Computed values

PBEsol gives a (100) slab of tetragonal Rh2ThB2C [I4/mmm] (thickness t = 5.8 Å) a computed band gap of 0.00 eV.

HSE06 predicts that a (110)-cut slab of PbZrF6 (lead hexafluorozirconate) (thickness ≈ 9 Å) has an ionization potential of 9.56 eV.

HSE06 gives a neutral B vacancy in YPdBC [P4/nmm] (32-atom cell) a density of states within about 0.4 eV of the Fermi level of 0.125 states/eV per atom.

r2SCAN+D3(BJ) predicts that a 2D sheet of trigonal MnS2O6F2 (manganese(II) fluorosulfate) [P-3] (layer count 2) has a net magnetic moment of 0.45 μB per atom.

r²SCAN predicts that the Sn_Ta defect (site 1 of 2) in rhombohedral TaTiC [R3m] (1 in every 8 substituted) has a lattice constant a of 6.120 Å, a lattice constant c of 15.14 Å, a mean distance from the doped site to its 3 nearest neighbours of 2.527 Å and a change in volume per atom of 1.304 %.

r²SCAN gives monoclinic Ag4SrGe2 [P2/m] a density of states within about 0.4 eV of the Fermi level of 0.314 states/eV per atom.

PBEsol gives the Au_Cd defect (site 2 of 2) in orthorhombic ordered Cd0.75Hg0.25Te [Pmm2] (1 in every 12 substituted) a computed gap between filled and empty levels of 0.000 eV.

PBEsol gives Pb substituting for V in K2H2VOF5 [C2/c] (1 in 4) a lattice constant a of 10.11 Å, a lattice constant b of 7.936 Å, a lattice constant c of 7.859 Å, a mean distance from the doped site to its 6 nearest neighbours of 2.453 Å and a change in volume per atom of 5.246 %.

PBEsol gives a (010) slab of monoclinic BiAgAuSe3 [P2_1/m] (thickness t = 8.2 Å) an ionization potential of 5.03 eV.

HSE06 predicts that the (110) surface of Ba4Mg3Ag [P4/mmm] (5.9 Å film) has a work function of 2.29 eV.

r²SCAN predicts that monoclinic ZnAu11Ba [C2/m] has a formation energy of -0.26 eV per atom.

r²SCAN gives a neutral Mg vacancy in Mg2Pt9Sb [P4/mmm] (24-atom cell) a density of states within about 0.4 eV of the Fermi level of 0.659 states/eV per atom.